First-principles data

GGA-PBEsol run on NiCo2In3 (P4/mmm) finished: transverse acoustic velocity v_T in polycrystalline form = 2.423 km s⁻¹, Debye temperature from elastic wave velocities = 330.0 K
GGA-PBEsol run on Al2In2PAsSb2 (Cm), uniaxial strain ∥ [100]: -1% finished: strain energy E_s = 0.783 meV per atom, uniaxial stress (tension positive) = -0.904 GPa